Calculated properties

r2SCAN+rVV10 gives nickel cluster containing 5 atoms, supported on aluminum(111) (most favorable lying-down configuration) a closest Ni···Ni contact within the cluster of 2.41 angstrom, a d_min to surface Al of 2.23 angstrom, a net spin magnetisation of the cluster by Hirshfeld partitioning of 0.0 Bohr magnetons and an adhesion energy relative to the free cluster frozen in its supported geometry (positive = bound) of 12.49 eV.